Computed values

| crystal | symmetry | system | functional | remark | result |
|---|---|---|---|---|---|
| Co-Al compound CoAl₂ | #123 | - | HSE06 | - | DOS near E_F (about ±0.4 eV) 0.288 states/eV per atom |
| Zr₃Zn₃N (zirconium zinc nitride) | #227 | - | AM05 | - | DOS near E_F (about ±0.4 eV) 0.659 states/eV per atom |
| Sr-Ca-Pt-Li compound SrCa₅Pt₃Li₃ | #8 | - | PBEsol | - | formation enthalpy -0.45 eV/atom |
| Hf₂S (hafnium sulfide) | #194 | - | TASK | - | DOS near E_F (about ±0.2 eV) 0.333 states/eV per atom |
| Pb₅S₂SeTe₂ | #12 | neutral missing tellurium atom (v_Te), periodic cell with 30 atoms | M06-2X | doubtful | calculated largest spacing between adjacent energy levels near the Fermi level 2.425 eV |
| Li2TaO3 | C2/m | - | LAK | - | directionally averaged hole effective mass (harmonic mean) 1.737 mₑ |
| Ba6Os2N6O | R-3 | neutral Os vacancy, 30-atom cell | PBEsol | - | DOS near E_F (about ±0.4 eV) 0.543 states/eV per atom; spin polarisation near the Fermi level 5.77 %; cell spin magnetic moment 3.018 μ_B; max. atomic spin moment m_s 0.283 μ_B |
| Nb-Pd compound NbPd₄ | #87 | neutral missing palladium atom (v_Pd), Nb-rich environment, 40 atoms per supercell | r2SCAN | - | energy of formation 1.26 eV |
| ZrWC₂ (zirconium tungsten carbide) | #143 | vanadium dopant on a zirconium site (6-fold site), 1 out of 9 | PBEsol | - | energy of substitution 0.65 eV |
| CdZn₄SeTe₄ | #44 | - | BEEF-vdW | - | m_e* 0.08 mₑ |
| Cu₂ZnGa₂Se₄S | #8 | - | HSE06 | doubtful: it includes the strain energy of another functional's geometry | ΔE_mix vs. Cm Cu₂ZnGa₂S₅ and Cm Cu₂ZnGa₂Se₅ 8.509 meV per atom |
| FrLiPo | #129 | neutral interstitial copper (Cuᵢ), relative to the pure elements, supercell of 24 atoms | optB86b-vdW | doubtful: it includes the strain energy of another functional's geometry | energy of formation 2.99 eV |
| LiCdTi₂Al₂Ga₂ | #42 | - | r2SCAN+SOC | - | DOS near E_F (about ±0.4 eV) 0.360 states/eV per atom |
| Li₂SnF₆ (lithium tin fluoride) | #136 | - | HSE06 | - | cell volume per atom 11.4 Å³ per atom |
| BaSbGaS₄ | #11 | - | mTASK | - | calculated largest spacing between adjacent energy levels near the Fermi level 3.057 eV; calculated gap between the highest occupied and lowest unoccupied levels 3.057 eV |
| GaAlSe₃ (gallium aluminum selenide) | #36 | free-standing 2D crystal, 1L nanosheet | evGW0@r2SCAN | - | calculated E_g^dir 3.781 eV |
| Pb13SbSn2S16 | P1 | - | PBEsol | doubtful | max. atomic spin moment m_s 0.016 μ_B |
| Cr₃N₂ (chromium nitride) | - | (0001) thin film, ca. 7 Å thick, outermost nitrogen exchanged for carbon | HSE06 | - | DOS near E_F (about ±0.2 eV) 0.362 states/eV per atom |
| La₃HfSb₅ (lanthanum hafnium antimonide) | #193 | neutral missing lanthanum atom (v_La), periodic cell with 36 atoms | r2SCAN | - | mean outward relaxation of the nearest neighbours around the defect -0.001 angstrom; largest displacement of a host atom 0.196 angstrom |
| Ag-In compound Ag₂In | #187 | neutral missing silver atom (v_Ag) (site 3 of 4), Ag-rich environment, 48 atoms per supercell | r2SCAN | - | energy of formation 0.98 eV |
| GeSi3 | Pmmn | (001) surface, 21.9 Å film, hydrogen-capped | HSE06 | - | calculated bandgap energy 1.34 eV |
| In₂GaAl₃P₆ (indium gallium aluminum phosphide) | #5 | - | evGW@r2SCAN | - | calculated largest spacing between adjacent energy levels near the Fermi level 2.217 eV; calculated gap between the highest occupied and lowest unoccupied levels 2.217 eV |
| Ti6C3O2 | C2/m | (110) surface, 4.3 Å film | AM05 | - | workfunction 2.53 eV |
| BaCaAs₂ (barium calcium arsenide) | #187 | (112̄0) slab, slab thickness = 11.8 Å | HISS+SOC | - | calculated E_g^dir 0.683 eV |
| CdZn₃S₂Te₂ | #156 | - | PET-MAD-S 1.6 (machine-learned potential) | - | polycrystalline shear modulus in the Voigt-Reuss-Hill approximation 23.90 GPa; VRH Young's modulus 62.65 GPa; elastic constant C11 88.32 GPa; elastic constant C12 41.54 GPa; elastic constant C13 33.64 GPa; elastic constant C33 101.6 GPa |
| Ga2O3 | Pbcn | (100) surface, 11.0 Å film | r2SCAN | - | ionisation energy 6.79 eV |
| GeI₂ | #166 | - | HSE06 | - | m_e* 0.30 mₑ |
| YCuSi₃ (yttrium copper silicide) | #10 | (100) slab, slab thickness = 7.9 Å | r2SCAN | - | DOS near E_F (about ±0.2 eV) 0.283 states/eV per atom |
| rhombohedral LaGaO₃ | - | lead dopant on a gallium site (Pb_Ga), 1 out of 8 | LDA | - | cell spin magnetic moment 0.925 μ_B; max. atomic spin moment m_s 0.230 μ_B |
| GaAl₃As₄ (gallium aluminum arsenide) | #8 | germanium dopant on a gallium site (Ge_Ga) (site 1 of 2), 1 out of 4 | r2SCAN | doubtful: the moment doesn't fit the electron count, so bands are partly filled on this k-mesh | cell spin magnetic moment 0.776 μ_B; max. atomic spin moment m_s 0.116 μ_B |
| In₃BiSe (indium bismuth selenide) | #11 | - | HSE06 | doubtful: it includes the strain energy of another functional's geometry | formation enthalpy -0.18 eV/atom |
| WSe₆ICl₆ | #2 | sulfur dopant on a selenium site (S_Se) (site 3 of 3), 1 out of 12 | PET-MAD-S 1.6 (machine-learned potential) | doubtful: it includes the strain energy of another functional's geometry | energy of substitution 0.03 eV |